DFT results

Zr5B3 [P-3m1]; r²SCAN; magnetic moment 0.00 Bohr magnetons per atom
TeO2 [Pbcn]; r2SCAN+D4; magnetic moment 0.00 Bohr magnetons per atom
AsCdGaPo [P3m1]; r²SCAN; magnetic moment 0.00 Bohr magnetons per atom
Mg2O4V [Cm]; r²SCAN (remark: the magnetic order is undecided); magnetic moment 0.14 Bohr magnetons per atom
BeSe3Ti [Cmcm]; r2SCAN+rVV10; magnetic moment 0.00 Bohr magnetons per atom
V2AuGe [P4]; r²SCAN (remark: the magnetic order is undecided); magnetic moment 0.09 Bohr magnetons per atom
Cu5S4Y [P2/c]; r2SCAN+rVV10; magnetic moment 0.00 Bohr magnetons per atom
O5ScYZr [P4mm]; r²SCAN; magnetic moment 0.00 Bohr magnetons per atom
HfO6SnZr [P42nm]; r2SCAN+rVV10; magnetic moment 0.00 Bohr magnetons per atom
O2SiZn [P-3]; r²SCAN; magnetic moment 0.00 Bohr magnetons per atom
N5SiW3 [P-31m]; r²SCAN; magnetic moment 0.00 Bohr magnetons per atom
AuGaTi2 [I4/mmm]; r²SCAN (remark: the magnetic order is undecided); magnetic moment 0.47 Bohr magnetons per atom
Sr4O2(SO4)S [P1]; r²SCAN; magnetic moment 0.00 Bohr magnetons per atom
Ni2CuSi2 [C2/c]; r²SCAN; magnetic moment 0.00 Bohr magnetons per atom
FLa [P321]; r2SCAN+rVV10 (remark: the magnetic order is undecided); magnetic moment 0.01 Bohr magnetons per atom
AcCoO3 [Ibam]; r2SCAN+U; magnetic moment 0.00 Bohr magnetons per atom